Calculated properties

crystal	space group	functional	average volume per atom [Å³ per atom]
TlPt<sub>4</sub>As<sub>4</sub>P<sub>2</sub>	#9	DFT-r2SCAN	18.7
T2-W<sub>5</sub>SiB<sub>2</sub>	-	DFT-r2SCAN	12.6